First-principles data

amorphous InGaZnO4 of low density (4.75 g/cm³), Zn atom (with a share of the trapped electrons; neighbours O at 1.99, 2.00 and 2.04 Å; nearest metal Zn at 2.35 Å; 2.98 Å from the defect) at an O vacancy holding one H (charge -1; as H on metal; the missing O was bonded to 1 In, 2 Ga and 1 Zn; nearest metals Ga at 1.9 Å, Ga at 2.2 Å, In at 2.3 Å, Ga at 2.9 Å and Zn at 3.0 Å) | r²SCAN ΔSCF (remark: not checked against measurements; a learned potential made the glass; metals trap two of the electrons, and in HSE06 such forms are almost never as stable as charge +1; without the cell's charged background, about 0.2 eV higher per unit of positive charge) | zinc 2p core-level binding energy minus its mean value in the film without defects: -0.19 eV